monolayer H-WTe₂ on a polar CuInP₂S₆ monolayer, √3×√3 on 1×1 cells, rotated by 30°, the polar layer strained to fit, the polar layer's dipole towards H-WTe2, which lies on its side with the Cu
functional: HSE06 on r2SCAN+rVV10 geometries
remark: not checked against measurements
valence band offset (H-WTe2's edge minus the polar layer's): 1.476 eV
valence band edge of H-WTe2 relative to the vacuum below the polar layer: -5.642 eV
conduction band offset (H-WTe2's edge minus the polar layer's): 0.081 eV
conduction band edge of H-WTe2 relative to the vacuum below the polar layer: -4.145 eV

monolayer SnS2 on a polar monolayer of CuGaP2Se6, √3×√3 on 1×1 cells, rotated by 30°, the polar layer strained to fit, the polar layer's dipole away from SnS2, which lies on its side without the Cu
functional: HSE06 on r2SCAN+rVV10 geometries
remark: not checked against measurements
valence band offset (SnS₂ VBM minus polar-layer VBM): -0.993 eV
valence-band maximum (VBM) energy of SnS₂ aligned to the vacuum beneath the polar layer: -7.024 eV
conduction band edge difference (SnS₂ minus polar layer): -0.306 eV
conduction-band minimum (CBM) energy of SnS₂, with the vacuum level below the polar layer set to zero: -4.518 eV

heterobilayer with PtSe₂ on top of polar CuBiP₂S₆, √3×√3 on 1×1 cells, rotated by 30°, the polar layer strained to fit, the polar layer's dipole away from PtSe2, which lies on its side without the Cu
functional: HSE06 on r2SCAN+rVV10 geometries
remark: not checked against measurements
valence band offset (PtSe₂ VBM minus polar-layer VBM): 0.833 eV
valence-band maximum (VBM) energy of PtSe₂ aligned to the vacuum beneath the polar layer: -5.769 eV
conduction band edge difference (PtSe₂ minus polar layer): -0.099 eV
conduction-band minimum (CBM) energy of PtSe₂, with the vacuum level below the polar layer set to zero: -3.857 eV